First-principles data

Formula	Space group	Case	Method	Remark	Result
WOBr2I2	C2/m, #12	tellurium substitutional on bromine, 1 of 10 replaced	r2SCAN+rVV10	-	density of states within about 0.4 eV of the Fermi level 0.302 states/eV per atom
ZrMn2Pd9	P4/mmm, #123	cadmium substitutional on palladium (site 4 of 4), 1 of 18 replaced	GGA-PBEsol	-	density of states within about 0.4 eV of the Fermi level 0.593 states/eV per atom; spin polarisation near the Fermi level 21.74 %; net spin moment of the cell 16.59 μB; largest spin moment on one atom 3.901 μB
Mg6CrMnO8	P4/mmm, #123	neutral interstitial oxygen, periodic cell with 32 atoms	GGA-PBEsol	-	density of states within about 0.4 eV of the Fermi level 0.091 states/eV per atom; spin polarisation near the Fermi level 39.42 %; net spin moment of the cell 16 μB; largest spin moment on one atom 3.955 μB
Nb2RuPd5	Pbam, #55	-	HISS	-	density of states within about 0.4 eV of the Fermi level 0.377 states/eV per atom
FeAl6	Cmcm, #63	nickel substitutional on aluminum (site 3 of 3), 1 of 24 replaced	DFT-LDA	-	density of states within about 0.4 eV of the Fermi level 0.325 states/eV per atom
MgZr3N4	I4/mmm, #139	arsenic substitutional on nitrogen (next to 2 Mg and 4 Zr), 1 of 20 replaced	r²SCAN	-	density of states within about 0.4 eV of the Fermi level 0.213 states/eV per atom
SrMg5	P4/mmm, #123	zirconium substitutional on strontium, 1 of 9 replaced	MGGAC	doubtful	density of states within about 0.4 eV of the Fermi level 0.390 states/eV per atom
Hf2Ge	I4/mcm, #140	beryllium substitutional on germanium, 25% Be-doped	r2SCAN+SOC	-	density of states within about 0.4 eV of the Fermi level 0.700 states/eV per atom